Computed values

[DD-RSH-CAM] zinc-blende GaP [F-43m], Y-for-Ga substitution (remark: this charge state isn't settled): Y–P nearest-neighbour bond length for charge +1 = 2.60 Å, Δr(Y) from the lattice site, q = +1 = 0.60 Å, Y–P nearest-neighbour bond length for charge 0 = 2.57 Å, Δr(Y) from the lattice site, q = 0 = 0.24 Å
[r2SCAN+rVV10] pristine TiN(100), reaction triazole → C2H2N3* + H* (by N-H scission, with the H going to the surface's N; triazole = 1,2,4-triazole), surface cell area 1.16 nm² (remark: this method missed its lab check on barriers): activation energy from the adsorbed state = 0.27 eV, energy of the transition state with respect to the separated reactants = -0.88 eV
[ωB97M-V//ωB97X-D3(BJ)] gas-phase dissociative ionization e⁻ + CuCp(PH3) → Cu(PH3) + Cp⁺ + 2 e⁻ (remark: not checked against measurements): thermochemical threshold at 0 K = 11.93 eV
[transition-state theory on ωB97M-V//r2SCAN+rVV10] amorphous Si3N4 with 4.3×10¹⁴ cm⁻² NH2 and 4.3×10¹⁴ cm⁻² NH, reaction [C2H2N3]* + Hf(NMe2)4 → NMe2* + [C2H2N3]Hf(NMe2)3 (Hf(NMe2)4 = tetrakis(dimethylamido)hafnium) at a full inhibitor layer of 1,2,4-triazole (bound by triazole + NH2* → C2H2N3* + NH3; 3.4 per nm²), less one molecule per cell,, A = 1.16 nm², P = 10 Pa (remark: not checked against measurements; its edge-sharing tetrahedra may be unusually reactive; one patch of a glass that a learned potential made; the slab has a lower form; with estimated vibrations): log10 of the rate constant from the adsorbed state in s⁻¹ at 250 °C = -6.0
[r2SCAN] amorphous phase of In-Ga-Zn-O with 2:1:1 cation stoichiometry, Ga atom (bonded to 4 O at 1.82 to 1.90 Å), defect-free quenched configuration #4 (remark: such values missed their lab check; a learned potential made the glass): NQCC C_Q for Ga-71 = 21.0 MHz, ηQ = 0.63
[HSE06 on r2SCAN geometries] amorphous phase of In-Ga-Zn-O with 3:1:1 cation stoichiometry, O atom (bonded to 1 In and 2 Ga at 1.84 to 2.19 Å), defect-free quenched configuration #2 (remark: such values missed their lab check; a learned potential made the glass): ¹⁷O NMR quadrupolar coupling parameter C_Q = 3.94 MHz
[PBEsol ΔSCF on r2SCAN+rVV10 geometries] clean CoSi2(111) with the surface stacking sequence Si/Co/Si, N atom (in C2H8NSi; bonded to 2 C and Si, and to Si of the surface) of reacted SiH3(NMe2) (split into C2H8NSi (on Co and Si) and H (on Co and Si)), surface coverage 0.91 nm⁻² (remark: not checked against measurements; other products may be lower): core-level N 1s binding-energy shift (relative to N bonded to 2 C and Si in gaseous SiH3(NMe2), after adding the adsorbate-free surface's work function) = 0.18 eV
[PBEsol + transition-state theory with r2SCAN vibrations] cubic Al3Sc [Pm-3m], 0.2 atomic percent excess aluminum (remark: the same calculation in r2SCAN missed its lab check on diffusion in compounds; a lower path may exist): Arrhenius activation energy of the Sc net-transport diffusion coefficient (not the tracer one) at 300 °C = 3.39 eV, base-10 logarithm of the net-transport diffusion coefficient of scandium, as distinct from its tracer value, in cm²/s at 100 °C = -47.4, base-10 logarithm of the net-transport diffusion coefficient of scandium, as distinct from its tracer value, in cm²/s at 300 °C = -31.7, base-10 logarithm of the net-transport diffusion coefficient of scandium, as distinct from its tracer value, in cm²/s at 400 °C = -27.2
[r2SCAN] amorphous quaternary In-Al-Zn-O oxide, In:Al:Zn = 1:1:1 by atom count (remark: a learned potential made the glass; not checked against measurements): average effective electron mass = 0.311 m_0, ε∞ = 3.66, density = 5.12 g/cm³
[rev-vdW-DF2] GaN(10-10), with one OH on each top Ga and one H on each top N, band of the O-H stretch of weakly hydrogen-bonded OH bonded to Ga (6 modes per cell), 1.0 nm² cell (remark: not checked against measurements): absolute IR intensity A per cell (E-field perpendicular to the surface) = 57 km/mol
[LAK on r2SCAN geometries] amorphous In-Ga-Zn oxide (In:Ga:Zn = 2:2:1), O atom (bonded to 2 In and 1 Ga; to 3 In and 1 Ga without the defect; 3.72 Å from the defect) at interstitial H (charge +1; as a hydroxyl; nearest metals In at 2.3 Å, Ga at 2.6 Å, In at 2.6 Å, In at 2.7 Å and Ga at 2.9 Å) (remark: such values missed their lab check; a learned potential made the glass): ¹⁷O NMR quadrupolar coupling parameter C_Q = 4.73 MHz
[r2SCAN+rVV10] wz-ZnO with Ga and compensating vacancies on 4.17% and 2.08% of the cation lattice sites, respectively, fully relaxed, single Zn45Ga2O48 SQS, single domain (remark: not checked against measurements): e33 = 1.31 C/m², e31 = -0.75 C/m², e15 = -0.51 C/m², e31,f = -1.44 C/m²